CaTeF6 in Fm-3m was studied in WC, where its cell volume per atom equals 20 Å^3/atom.

Within DFT-PBEsol, Ga4GeAs2Se in I-42m is found to have a cell volume per atom of 23 Å^3/atom.

Within DFT (r2SCAN), AgCuAl2 in P63mc is found to have a cell volume per atom of 15 Å^3/atom.

Within DFT-PBEsol, AlNbO4 in F-43m, cubic (pressurized to 4 GPa) is found to have a cell volume per atom of 23 Å^3/atom.